DFT results

Compound	Symmetry	System	Functional	Remark	Result
Fe1 Pb2	P4_2/mnm	-	HSE	not the ground state; doubtful: the cell isn't fully relaxed	enthalpy of formation 0.40 eV atom⁻¹
Ag1 Cl4 In1	I-4	-	r²SCAN	doubtful	direction-averaged hole mass m_h (harmonic mean) 2.170 m0
Cd5 Se3 Te2	Imm2	(010) biaxial strain, ε = +0.8%	GGA-PBEsol	without LO-TO splitting	maximum zone-center phonon frequency (no LO-TO splitting) 187 1/cm
GeSi7	R3	-	vdW-DF2	-	V/N 20.4 Å³ per atom
C2 Hf3 N2 Nb1	Cmmm	-	GGA-PBEsol	-	N(E) within ~0.2 eV of E_F 0.295 states/eV per atom; G_VRH 195.0 GPa; isotropic Young's modulus in the Voigt–Reuss–Hill (VRH) scheme 474.5 GPa; ν_VRH 0.217; longitudinal sound velocity v_l (polycrystalline) 6.639 km s⁻¹; polycrystalline transverse sound velocity 3.992 km s⁻¹
Br1 I1 N2 Zn4	R-3m	-	BEEF-vdW	-	N(E) within ~0.2 eV of E_F 0.115 states/eV per atom
Hg2 Mg1 Te6 Zn3	P3m1	-	GGA-PBEsol	-	lowest zone-center optical phonon frequency (negative if imaginary) 16.56 1/cm
InAl2GaAsBi3	Pm	-	r²SCAN	without LO-TO splitting	maximum zone-center phonon frequency (no LO-TO splitting) 308 1/cm
Pt1 Rh1	P-6m2	-	r²SCAN	-	electron-phonon resistivity at 300 K 19.9 μΩ-cm
Ge5 Si2 Sn1	Cmm2	+4.5% biaxial strain parallel to (001), zero out-of-plane strain	HISS+SOC	-	E_strained − E_unstrained 49.63 meV/atom; mean in-plane normal stress in the tension-positive convention 6.926 GPa
K3 Rb1 Se4 Zn2	Cm	-	r2SCAN+D3(BJ)	-	conduction-band effective mass 0.26 m0
Ca3 F2 Ge1	Cmcm	-	GGA-PBEsol	-	polycrystalline transverse sound velocity 2.925 km s⁻¹; Debye temperature from elastic constants 350.5 K
C3 Hf1 Ti2	P3m1	-	HSE	-	V/N 14.0 Å³ per atom
GaAlS3	Cc	+1.5% uniaxial strain along [001]	r2SCAN+D3(BJ)-ATM	-	V/N 21.7 Å³ per atom
Nb2CSi	Pmm2	-	r²SCAN	-	V/N 14.6 Å³ per atom
Ag2 Al1 In1 Se4	I-4	-	GGA-PBEsol	-	bulk modulus B_0 58 GPa
Cd2 Mg2 Se1 Te3	P3m1	+3% [1-100]/[11-20] shear strain	GGA-PBEsol	doubtful	ε_∞ (isotropic average) 6.767; long-wavelength index of refraction (isotropic average) 2.601
BaPdAgGa	R3m	-	MACE-MPA-0 (machine-learned potential)	-	G_VRH 16.18 GPa; isotropic Young's modulus in the Voigt–Reuss–Hill (VRH) scheme 42.99 GPa; elastic stiffness constant C11 79.48 GPa; elastic stiffness constant C12 46.03 GPa; elastic stiffness constant C13 19.82 GPa; elastic stiffness constant C33 58.78 GPa
In5NP3As	R3m	-	DFT-LDA	-	enthalpy of formation -0.09 eV atom⁻¹
Ba1 Hf1 O6 Sc2	R3	-	r²SCAN	-	enthalpy of formation -3.64 eV atom⁻¹
CaSn2	P-3m1	+3% uniaxial strain along [11-20]	optPBE-vdW	without LO-TO splitting	maximum zone-center phonon frequency (no LO-TO splitting) 151 1/cm
Li1 S8	P-1	at 6 GPa	DFT-LDA	-	V/N 16.7 Å³ per atom
Mo5 Ta1	P4/mmm	-	EAM (force field)	-	V/N 15.9 Å³ per atom
C7 Mo2 Si2 Ti3	R3m	-	GGA-PBEsol	-	lowest zone-center optical phonon frequency (negative if imaginary) 36.46 1/cm